Within rev-vdW-DF2, Ni(dmap)2 adsorbed on Al/Ni-terminated NiAl(110) precovered with 1.8 CH3CH(CH2)CH3 per nm² (1.64 nm² cell, dmap: 1-dimethylamino-2-propoxide) is found to have a shortest adsorbate-to-substrate O–Al bond distance of 1.84 Å, an intramolecular C–C bond length of the adsorbed species of 1.52 Å, a longest intra-adsorbate Ni-O bond length of 2.05 Å, a C-O bond length of the adsorbed species of 1.43 Å, a longest intra-adsorbate Ni-N bond length of 2.23 Å and a longest intra-adsorbate C-N bond length of 1.49 Å.